Simulation summary

PET-MAD-S 1.6 (machine-learned potential) gives rhombohedral RuFe<sub>3</sub>C<sub>4</sub> (ruthenium iron carbide) (space group R3) a volume of 8.9 Å³ per atom.
r2SCAN+D3(BJ)-ATM gives tetragonal Hf<sub>2</sub>SnSiO<sub>8</sub> (space group I-4m2) (+1.5% (100) biaxial strain) a volume of 12.1 Å³ per atom.
SevenNet-0 (machine-learned potential) gives PtPdNi2Si4 (space group Pm) (-1% biaxial strain in the (010) plane) a volume of 13.8 Å³ per atom.
MACE-MPA-0 (machine-learned potential) gives monoclinic ordered Sn<sub>0.5</sub>Ge<sub>0.5</sub>S (space group Cm) (-0.75% (001) biaxial strain) a volume of 23.1 Å³ per atom.